r2SCAN+D4 predicts that C3PN3 in R3c has a calculated density of 1.38 g cm⁻³ and an energy above the convex hull of competing phases of 838 meV/atom. r2SCAN+rVV10 gives PbCsCl3 in P213 a calculated density of 3.97 g cm⁻³, an energy above the convex hull of competing phases of 67 meV/atom and an atomisation energy per atom of 3.33 eV per atom. As measured, PbCsCl3 (cubic perovskite, Pm-3m) has a density of 4.168 g/cm³ (323 K, X-ray density). PBEsol predicts that Zr8H9 in F-43m has a calculated density of 5.85 g cm⁻³ and a D(E_F) of 0.69 per eV per atom. PBE gives In2Eu in P6/mmm a calculated density of 7.51 g cm⁻³, an energy above the convex hull of competing phases of 47 meV/atom, an atomisation energy per atom of 2.64 eV per atom and a D(E_F) of 0.67 per eV per atom. r2SCAN predicts that CuNiF6 in P-1 has a calculated density of 4.53 g cm⁻³, an energy above the convex hull of competing phases of 19 meV/atom, an atomisation energy per atom of 3.52 eV per atom and a D(E_F) of 0.26 per eV per atom. r2SCAN gives CsCl-type CuY a calculated density of 6.10 g cm⁻³, an energy above the convex hull of competing phases of 21 meV/atom, an atomisation energy per atom of 4.23 eV per atom and a D(E_F) of 0.53 per eV per atom. r2SCAN gives CsRbTc2Cl6 in Fm-3m a calculated density of 3.64 g cm⁻³, an energy above the convex hull of competing phases of 244 meV/atom and an atomisation energy per atom of 3.47 eV per atom. r2SCAN+U predicts that FeCu2AgBa4O8 in P42/mmc has a calculated density of 6.37 g cm⁻³ and an energy above the convex hull of competing phases of 44 meV/atom. r2SCAN predicts that LuSeI in Pmmn has a calculated density of 5.91 g cm⁻³, an energy above the convex hull of competing phases of -12 meV/atom and an atomisation energy per atom of 4.57 eV per atom. r2SCAN+rVV10 predicts that Cs2GeS4 in C2/m has a calculated density of 3.49 g cm⁻³, an energy above the convex hull of competing phases of -9 meV/atom and an atomisation energy per atom of 3.57 eV per atom. In experiments on Cs2GeS4 (monoclinic), the density is 3.45 g/cm³ (calculated from lattice parameters, X-ray). PBE predicts that Ba2SrMoO6 in Fm-3m has a calculated density of 5.67 g cm⁻³, an energy above the convex hull of competing phases of 1 meV/atom and an atomisation energy per atom of 5.64 eV per atom. r2SCAN+rVV10 predicts that Ba4Se4H2F4 in I4/mmm has a calculated density of 4.92 g cm⁻³, an energy above the convex hull of competing phases of 27 meV/atom and an atomisation energy per atom of 4.50 eV per atom. r2SCAN gives Cd14Pd3La2 in R-3m a calculated density of 8.85 g cm⁻³, an energy above the convex hull of competing phases of -10 meV/atom, an atomisation energy per atom of 2.22 eV per atom and a D(E_F) of 0.45 per eV per atom. r2SCAN+rVV10 gives VCuCs2S4 in C2/c a calculated density of 3.78 g cm⁻³ and an atomisation energy per atom of 4.12 eV per atom. r2SCAN+rVV10 predicts that Y3Au3Sb4 in I-43d has a calculated density of 9.31 g cm⁻³, an energy above the convex hull of competing phases of -52 meV/atom and an atomisation energy per atom of 4.50 eV per atom. When it is measured, the density is 9.35 g/cm³ (directly measured density). HSE06 gives LaAsS in Pnma a calculated density of 5.74 g cm⁻³.